Calculated properties

## AlN, Si-on-Al substitution neighboring a Ca-on-Al substitution, in its lowest form at each charge
r2SCAN meta-GGA results
remark: not checked against measurements
relaxation volume of the defect with charge 0: 8.7 Å^3
strain derivative of the formation energy in charge state 0 under tensile biaxial strain in the (001) plane: -223 meV/%
dE_f/dε for uniaxial stress ∥ [100] (ε > 0 in tension, q = 0, min. over orientations): -102 meV/%
strain sensitivity of the defect formation energy under [100] uniaxial tensile stress, signed maximum over orientations (q = 0): -68 meV/%

## face-centered cubic Co, substitutional Sb
DFT (PBEsol) results
remark: the same calculation in RPBE missed its lab check
relaxation volume: 7.6 Å^3
strain derivative of the formation energy under tensile biaxial strain in the (111) plane: -165 meV/%
strain coefficient of the formation energy for uniaxial stress along [100], tension positive: -31 meV/%

## monoclinic ZrO2 [P2_1/c], Ti-on-Zr substitution neighboring a Sr-on-Zr substitution, in its lowest form at each charge
HSE06 hybrid DFT results
remark: not checked against measurements
charge-state -2 relaxation volume, Fermi level pinned to the valence band edge: 10.1 Å^3
trace of the relaxation volume tensor for q = -2, EF at the CBM: 11.2 Å^3
formation energy shift per percent of tensile biaxial (001) strain, q = -2, at EF = EV: -177 meV/%
strain derivative of the defect formation energy under uniaxial tension along [100], charge state -2, Fermi level at the VBM: -124 meV/%

## GaAs, Se-on-As substitution neighboring a Be-on-Ga substitution, in its lowest form at each charge
HSE06 hybrid DFT results
relaxation volume of the defect with charge 0: -10.8 Å^3
strain derivative of the formation energy in charge state 0 under tensile biaxial strain in the (001) plane: 56 meV/%
dE_f/dε for uniaxial stress ∥ [110] (ε > 0 in tension, q = 0, min. over orientations): 27 meV/%
strain sensitivity of the defect formation energy under [110] uniaxial tensile stress, signed maximum over orientations (q = 0): 28 meV/%